DFT results

Calculations on beta-NiZn (space group Pm-3m) with DFT (r2SCAN) yield a density of 8.90 g/cm³, an energy above competing phases of 11 meV/atom, a cohesive energy of 3.31 eV/atom and a states at Fermi level of 0.39 per eV per atom. As measured, CaWO4 (I41/a) has a density of 6.12 g/cm³ (293 K). With r²SCAN+rVV10, we obtain for CaWO$_{4}$ (space group P2/c) a density of 6.41 g/cm³, an energy above competing phases of 29 meV/atom and a cohesive energy of 6.55 eV/atom. Calculations on Cs2SiAs2 (space group Ibam) with r²SCAN+rVV10 yield a density of 4.22 g/cm³, an energy above competing phases of -111 meV/atom and a cohesive energy of 3.12 eV/atom. With DFT (r2SCAN), we obtain for SnNbO$_{3}$ (space group R3m) a density of 6.31 g/cm³, an energy above competing phases of 278 meV/atom, a cohesive energy of 5.69 eV/atom and a states at Fermi level of 0.34 per eV per atom. With DFT (PBEsol), we obtain for LuThRh$_{6}$ (space group Fm$\bar{3}$m) a density of 13.20 g/cm³ and a states at Fermi level of 0.92 per eV per atom. Calculations on Li$_{3}$Cu$_{4}$CoO$_{8}$ (space group C2/m) with DFT (r2SCAN) yield a density of 5.37 g/cm³, an energy above competing phases of 42 meV/atom, a cohesive energy of 4.21 eV/atom and a states at Fermi level of 0.26 per eV per atom. With r²SCAN+rVV10, we obtain for ordered K$_{0.5}$Li$_{0.5}$AuI$_{2}$ (space group I222) a density of 5.57 g/cm³ and a cohesive energy of 2.76 eV/atom. With DFT (r2SCAN), we obtain for KLiSeO$_{3}$ (space group Cc) a density of 2.80 g/cm³, an energy above competing phases of 58 meV/atom and a cohesive energy of 3.84 eV/atom.